Simulation summary

Task: estimate the DD-r2SCAN result for a Si-on-Zr substitution adjacent to a H interstitial defect in monoclinic zirconia (space group P2$_1$/c) (energetically preferred configuration in each charge state) (remark: not checked against measurements).
Answer: lowest principal value of the elastic dipole (positive if it expands the crystal) (charge +1, Fermi level at the valence band top) -3.1 eV, middle principal value of the elastic dipole (positive if it expands the crystal) (charge +1, Fermi level at the valence band top) 5.4 eV and highest principal value of the elastic dipole (positive if it expands the crystal) (charge +1, Fermi level at the valence band top) 13.5 eV

Task: estimate the r2SCAN-D4/SMD//B3LYP-D4 with 12 explicit outer waters result for the aqueous equilibrium [BiF(H2O)7]²⁺ ⇌ [BiF(OH)(H2O)3]⁺ + 3 H2O + H⁺ (remark: the same calculation in ωB97M-V/SMD missed its lab check; the method's mean absolute error on like measurements is 2.6 log units).
Answer: pKa at 25 °C 0.6

Task: estimate the HSE06 on r2SCAN geometries result for a Zn atom (bonded to 4 O at 1.87 to 2.14 Å) in InGaZnO$_4$ in the amorphous state (quenched sample no. 3, free of defects) (remark: such values missed their lab check; a learned potential made the glass).
Answer: quadrupole coupling C_Q of ⁶⁷Zn -26.8 MHz

Q: What does PBEsol ΔSCF on r2SCAN+rVV10 geometries give for a surface Ru atom (bonded to O and 9 Ru, and to N of the adsorbate; 0.9 Å below the adsorbate-free surface's top heavy atom; one of 2 alike) beside intact adsorbed Ti(NMe2)4 on Ru(0001)-(2×2) with 0.25 ML of O in hcp sites (surface coverage 0.99 nm⁻²) (remark: its lab check passed, but had no case like this)?
A: The core-level Ru 3d5/2 binding energy (from the Fermi level, calibrated to one measured line) is 280.18 eV and the core-level Ru 3d5/2 binding-energy shift (relative to the substrate's own line) is 0.18 eV.

Task: estimate the r²SCAN result for a Ni-on-Al substitution in niobium trialuminide (space group I4/mmm) (4d Wyckoff site of Al, TiAl3 structure type, Pearson symbol tI8) (remark: not checked against measurements).
Answer: formation energy relative to that of Ni's most stable site (extreme Al-rich limit, where a native defect costs no energy) 1.94 eV, formation energy relative to that of Ni's most stable site (extreme Nb-rich limit, where a native defect costs no energy) 0.00 eV and formation energy relative to that of Ni's most stable site (chemical potentials midway between their two extremes) 0.00 eV

Task: estimate the B2GP-PLYP-D3(BJ)//ωB97X-D3(BJ) result for the loss of Cl⁻ from SnClI$_2$ on gas-phase electron attachment to leave neutral SnI$_2$ (remark: not checked against measurements).
Answer: thermochemical threshold energy at 0 K -1.49 eV

Task: estimate the HSE06 (relaxed in HSE06) result for an O vacancy in amorphous Ga-Zn oxide (Ga:Zn = 1:5) (150-atom sample no. 3, Fermi level at the conduction band minimum, against ½O2) (remark: a learned potential made the glass; not checked against measurements).
Answer: formation energy at the most stable site (charge +2) 2.98 eV and formation energy at the most stable site (charge 0) 2.46 eV

Q: What does LDA give for Pca2_1 Hf$_{0.5}$Zr$_{0.5}$O$_2$:(Gd,Sc) with 6.25% Gd and 6.25% Sc on the cation sublattice and 3.12% charge-compensating V_O on the O sublattice (unstressed, disorder represented by a single Hf$_{14}$Zr$_{14}$Gd$_2$Sc$_2$O$_{62}$ quasirandom cell) (remark: the polar phase is strongly distorted)?
A: The mean static permittivity (at fixed strain) is 27.6, the static permittivity along the long axis a (at fixed strain) is 21.4, the static permittivity along b (at fixed strain) is 27.4 and the static permittivity along the polar axis c (at fixed strain) is 34.1.

Q: What does transition-state theory on r2SCAN+rVV10 give for HfI4 adsorbed on bare copper(111) (0.88 nm² surface unit cell)?
A: The Arrhenius activation energy of molecular desorption (250 °C) is 2.72 eV, the log10 of the prefactor of molecular desorption in s⁻¹ (250 °C) is 17.4, the log10 of the rate constant of molecular desorption in s⁻¹ (150 °C) is -15.0, the log10 of the rate constant of molecular desorption in s⁻¹ (250 °C) is -8.8, the log10 of the rate constant of molecular desorption in s⁻¹ (350 °C) is -4.6 and the log10 of the rate constant of molecular desorption in s⁻¹ (450 °C) is -1.6.

Q: What does optB88-vdW//rev-vdW-DF2 give for SiH3OC(CH3)(CHC(CH3)(O)) adsorbed on Mo(321) (remark: the same calculation in rev-vdW-DF2 missed its lab check on binding energies; a lower, chelated state may have been missed; some starts fell apart, so it may be short-lived)?
A: The harmonic free energy of adsorption at 10 Pa (200 °C) is -2.55 eV, the harmonic free energy of adsorption at 10 Pa (300 °C) is -2.22 eV and the harmonic free energy of adsorption at 10 Pa (400 °C) is -1.90 eV.

Q: What does rev-vdW-DF2//r2SCAN+rVV10 give for TaF$_5$ on the bare (101) surface of anatase TiO$_2$ (intact molecule, surface coverage 0.86 nm^-2) (remark: not checked against measurements; counts from the monomer, though the vapour can be largely dimers)?
A: The adsorption energy (negative if bound) is -1.84 eV.

Q: What does PBE0-D3(BJ)//ωB97X-D3(BJ) give for the gas-phase dissociative ionization e⁻ + Fe(C2H4)(CO)3 → Fe(C2H4)(CO)2⁺ + CO + 2 e⁻ (remark: not checked against measurements; a ground state's spin is unsure)?
A: The thermochemical threshold energy at 0 K is 7.86 eV.